Simulation summary

When Mg2ZrCr (P4/nmm) is calculated with DFT (r2SCAN), the largest atomic moment is 2.76 μB, the magnetisation is 0.00 T and the size of the spin polarisation at Fermi level is 0.00 %. When Fe2AlSn (P6mm) is calculated with DFT (r2SCAN), the largest atomic moment is 2.37 μB, the magnetisation is 0.00 T, the size of the spin polarisation at Fermi level is 0.00 % and the lead of parallel spins over the best other order is -14 meV per magnetic atom. We ran r2SCAN+U on Mg2FeGaMo2O8 (Pmma) and found that its largest atomic moment is 3.79 μB, its magnetisation is 0.00 T and its lead of parallel spins over the best other order is -224 meV per magnetic atom. When Ti6MnGe (P-4m2) is calculated with DFT (r2SCAN), the largest atomic moment is 3.33 μB, the magnetisation is 0.04 T, the size of the spin polarisation at Fermi level is 2 % and the lead of parallel spins over the best other order is -6 meV per magnetic atom. When HfRu5Cu2 (P-6m2) is calculated with DFT (r2SCAN) (remark: the magnetic order is undecided), the largest atomic moment is 0.19 μB, the magnetisation is 0.00 T, the size of the spin polarisation at Fermi level is 0.00 % and the lead of parallel spins over the best other order is -1 meV per magnetic atom. When Mn3Ir9B4 (R3m) is calculated with DFT (r2SCAN) (remark: the magnetic order is undecided), the largest atomic moment is 3.93 μB, the magnetisation is 0.25 T, the size of the spin polarisation at Fermi level is 19 % and the lead of parallel spins over the best other order is -99 meV per magnetic atom. When Gd3TiO6 (P2_1/c) is calculated with r2SCAN+U (remark: the magnetic order is undecided), the largest atomic moment is 6.83 μB, the magnetisation is 0.52 T and the lead of parallel spins over the best other order is -9 meV per magnetic atom. We ran r2SCAN+rVV10 on Cr2IrSe5 (C2/m) (remark: the magnetic order is undecided) and found that its largest atomic moment is 2.88 μB, its magnetisation is 0.00 T, its size of the spin polarisation at Fermi level is 0.00 % and its lead of parallel spins over the best other order is -4 meV per magnetic atom.